Formula; Symmetry; Case; Functional; Remark; Result
polar orthorhombic (Pca21) HfO2 with Ho on 6.25% of the cation sites and compensating vacancies on 1.56% of the O sites; -; stress-free, one quasi-random Hf30Ho2O63 cell, single domain, axis 1 the long one and 3 along the polarization as counted from fluorite; LDA; not checked against measurements; "stiffness matrix element C44 90 GPa; stiffness matrix element C55 89 GPa; stiffness matrix element C66 128 GPa"
ordered Mg0.5Zn0.5O; Pmc21; Sb-for-Mg substitution (SbMg), chemically ordered alloy; HSE06; the host's gap may be too narrow; "charge-state transition level (3+/+) referenced to the VBM 1.85 eV; charge-state transition level (3+/+) under the CBM 2.01 eV"
GaN (P63mc) with Pb on 2.78% of the Ga sites (1.2×10²¹ cm⁻³); -; periodic array of neutral dopants, at the undoped r2SCAN lattice, no spin-orbit coupling; r2SCAN; "not checked against measurements; its carriers are neither clearly free nor bound; the conduction band edge is ill-defined"; "doping-induced shift of the lowest sublevel of the split conduction band edge (majority spin) -0.704 eV; fraction of the majority-spin conduction-band-edge spectral weight in the lowest of its split levels 55 %; doping-induced shift of the second-lowest sublevel of the split conduction band edge (majority spin) 0.531 eV; spectral weight of the second-lowest CBM-derived level (majority spin) 44 %"
HfO2; Pca21; C on O's site next to a vacancy of O, charge +2, at a 3-fold site of O, C1 symmetry; RPBE at r2SCAN's lattice; -; C–O bond length at the defect 1.516 Å
antipolar Pbca phase of Hf0.5Zr0.5O2; -; ε_xx = ε_yy = -2% referred to the polar phase's (011) plane, this phase's own lowest-energy orientation, one SQS realization, Hf16Zr16O64; HSE06 on r2SCAN+rVV10 geometries; not checked against measurements; "ΔE_HOMO relative to the polar Pca2_1 film, aligned at the anions -0.13 eV; CBO with respect to the polar Pca21 film, aligned at the anions -0.13 eV"
Ti (titanium); P63/mmc; -; RPBE on rescaled r2SCAN geometries; not checked against measurements; area-normalized bulk ballistic conductance G_bal/A along [2-1-10] at room temperature 0.620 ×10¹⁵ S/m²
2-atom Cu cluster on bare C54-TiSi2(001); -; putative ground state, reactive adsorption included; RPBE; "the same calculation in r2SCAN+rVV10 missed its lab check; it reacts with the surface, and a lower structure may well be missing; the thin slab distorts; the surface is metastable, as it has a lower form"; "E_form per atom (vs. bulk metal) -0.36 eV; E_bind per atom, free-atom reference (positive = stable) 3.40 eV"
surface reaction AlH(CH3)2(ads) → Al(CH3)2(ads) + H(ads) on Al/Sc-terminated Al3Sc(111) initially covered with N(CH3)2 at 4.3 per nm²; -; simulation cell of 1.16 nm² in the surface plane; harmonic transition-state theory on optB88-vdW//rev-vdW-DF2; "the same calculation in rev-vdW-DF2 missed its lab check on clean surfaces' barriers; any barrier to entering the layer is left out"; log₁₀ of the reaction probability per gas-surface collision at 300 °C, without blocking by the layer 0.0
excess Ni atom in non-crystalline Al3O3N; -; for q = 0, averaged over cells with only the lowest-energy site of each counted; DD-PBE0 on r2SCAN geometries; "not checked against measurements; a learned potential made the glass"; solution energy referenced to the isolated Ni atom -1.35 eV
the gas-phase ligand exchange Pt(MeCp)(CH3)3 + SiH2Cl2 → Pt(MeCp)(CH3)2Cl + SiH2ClCH3; -; -; ωB97X-D3(BJ); -; molar reaction entropy Δ_rS at T = 298 K and p = 1 bar 3.7 J/(mol K)
CoSi2 (cobalt disilicide); Fm-3m; unsupported 1.24-nm-thick nanosheet with (100) faces, made, 9 atomic layers thick, Si-terminated top and bottom, top side covered with 7.1 ordered O adatoms per nm², current in the [001] direction at 300 K; PBEsol on rescaled r2SCAN geometries; not checked against measurements; "width-normalized ballistic conductance at ΔE_F = -0.2 eV 10.1 G₀/nm; width-normalized ballistic conductance at ΔE_F = -0.1 eV 9.66 G₀/nm; width-normalized ballistic conductance at ΔE_F = +0.1 eV 9.18 G₀/nm; width-normalized ballistic conductance at ΔE_F = +0.2 eV 8.35 G₀/nm"
clean Mo(110); -; "band of the bend of SiH bonded to three Mo (the higher in wavenumber of 2 such; one mode per cell) at the reacting site after the step SiH4 → SiH3* + H*, lateral cell size 1.1 nm²"; rev-vdW-DF2; "not checked against measurements; the product may have lower forms"; integrated IR absorption intensity per cell, polarised along the surface normal 0.0 km/mol